DFT results

| crystal | space group | method | remark | highest zone-center phonon frequency [cm-1] |
|---|---|---|---|---|
| W2AuAl | I4/mmm | DFT (PBEsol) | without LO-TO splitting | 286 |